crystal, system, theory, summed spin population Σρ(Cl) [electrons], summed spin population Σρ(O) [electrons], summed spin population Σρ(Zr) [electrons]
baddeleyite (zirconia), "O self-interstitial paired with Cl at the O position, charge -2, spin 1/2, on the O site with 3 Zr at a mean 2.09 Å, about C1 symmetry", DD-PBE0 on HSE06 geometries, 0.01, 0.28, 0.71